Simulation summary

crystal  symmetry  method  result
SrLaFeRuO6  Pc  r2SCAN+U  bulk modulus 178 GPa
Ba2 La1 Se4 Sr1  P2/m, no. 10  r2SCAN+rVV10  nearest neighbours (La–Se) 3.07 Å; nearest neighbours (Sr–Se) 3.11 Å; nearest neighbours (Ba–Se) 3.25 Å
tungsten semicarbide (W2C)  Pnnm, no. 58  r²SCAN  states at the Fermi level per eV per atom of its element (W 5d) 0.63; states at the Fermi level per eV per atom of its element (C 2p) 0.097
Au3 Ca2 Pd1 Zn4  P-4m2, no. 115  r²SCAN  interband ε2 (0.5 eV) 121; interband ε2 (0.75 eV) 66; interband ε2 (1 eV) 37; interband ε2 (1.25 eV) 26; interband ε2 (1.5 eV) 18; interband ε2 (2 eV) 12
La3 Ni7 Ru2  R-3m, no. 166  r²SCAN  mean Bader charge (La) 1.23 e; mean Bader charge (Ni) -0.42 e; mean Bader charge (Ru) -0.37 e
Be1 Cd1 Se2  Pmc2_1, no. 26  r²SCAN  electrons per atom (filled shells, Cd 4d) 10; band centre from the valence band top (filled shells, Cd 4d) -8.18 eV; electrons per atom (filled shells, Se 4p) 4.8; band centre from the valence band top (filled shells, Se 4p) -2.58 eV
Al1 B8 Mg3  P6/mmm, no. 191  r²SCAN  shear modulus 132 GPa; Young's modulus 312 GPa; Poisson ratio 0.18; density 2.80 g/cm³; hydrostatic bulk modulus 160 GPa; universal anisotropy index 2.0
Co1 Cr3 O16 P4  Pm, no. 6  r2SCAN+U  volume 10.8 Å³/atom
olivine-type Mg2GeS4  -  r²SCAN  gap slope with pressure -3.8 meV/GPa; theoretical gap slope with log volume 0.22 eV; theoretical least direct gap slope with log volume 0.34 eV; hydrostatic bulk modulus 57.3 GPa
Sr2Mg15Ag2  R-3m  r²SCAN  formation energy -0.04 eV/atom
Mn1 Pd3 Zn1  Cmcm, no. 63  r²SCAN  field gradient Vzz (Mn) -1.12 ×10²¹ V/m²; field gradient's asymmetry (Mn) 0.23; quadrupole coupling size (Mn) 8.92 MHz; highest NQR line (Mn) 2.65 MHz; field gradient Vzz (Zn) -1.11 ×10²¹ V/m²; field gradient's asymmetry (Zn) 0.26
Ba1 O6 Te1 Ti1  P312, no. 149  r²SCAN  shear modulus 41.2 GPa; Young's modulus 108 GPa; Poisson ratio 0.31; density 4.98 g/cm³; hydrostatic bulk modulus 89.5 GPa; universal anisotropy index 1.4
Bi1 La1 O3  P2_1/c, no. 14  r²SCAN  electron mass (along b) 0.45 m_e; electron mass (normal to the ab plane) 0.66 m_e; electron mass (along a) 1.6 m_e
FePtO4  Cmmm  r2SCAN+U  reflectance (450 nm) 28 %; reflectance (550 nm) 23 %; reflectance (633 nm) 21 %; reflectance (650 nm) 20 %
Cd1 Cu2 S2 Sn1 Te2  Fmm2, no. 42  HSE  theoretical band gap 0.56 eV
Ca1 La1 Pd6  P-6m2, no. 187  r²SCAN  states at the Fermi level per eV per atom of its element (Ca 3d) 0.23; states at the Fermi level per eV per atom of its element (La 5d) 0.39; states at the Fermi level per eV per atom of its element (La 4f) 0.037; states at the Fermi level per eV per atom of its element (Pd 4d) 0.14